Simulation summary

| Compound | System | Method | Initial-state Bader charge of Ir (no core hole) [e] | Bader charge on Ir in the core-hole state, including the charge of the hole [e] |
|---|---|---|---|---|
| Ir(111) with one fcc-bound O atom per four top-layer Ir atoms (2×2 periodicity) | surface Ir atom (bonded to 9 Ir, and to O of the adsorbate; 1.2 Å below the adsorbate-free surface's top heavy atom) beside intact adsorbed tBuOH, coverage 0.98 × 10¹⁴ cm⁻² | r²SCAN on r²SCAN+rVV10 geometries | 0.13 | -0.03 |